With DFT (r2SCAN), we obtain for Mg4IrIn (C2/c) a magnitude of the Ir spin magnetic moment with spin-orbit coupling of 0.00 μ_B.
Calculations on ScZrCoRu (P4mm) with DFT (r2SCAN) yield a shear modulus of 74.6 GPa, an elastic modulus (E) of 190 GPa, a Poisson's ratio (μ) of 0.27, a volumetric mass density of 7.45 g/cm3, a bulk modulus B of 140 GPa and a universal anisotropy index A^U of 0.21.
With DFT (r2SCAN), we obtain for Cs2EuP4O12 (I-4) a ΔE_f of -2.6 eV atom⁻¹.
Calculations on Zr2PdPtCu2Al2 (P-4m2) with DFT (r2SCAN) yield a shear modulus of 32.7 GPa, an elastic modulus (E) of 91.8 GPa, a Poisson's ratio (μ) of 0.40, a volumetric mass density of 8.70 g/cm3, a bulk modulus B of 159 GPa and a universal anisotropy index A^U of 0.62.